| crystal | space group | case | method | remark | result |
|---|---|---|---|---|---|
| ordered GaTe0.5Se0.25S0.25 | - | 2D sheet, -2.4% in-plane biaxial strain | LDA | doubtful | electron affinity 3.95 eV |
| ordered As2S1.5Te1.5 | No. 12 | - | PET-OMAD-S (machine-learned potential) | doubtful: it includes the strain energy of another functional's geometry | formation energy -0.02 eV per atom |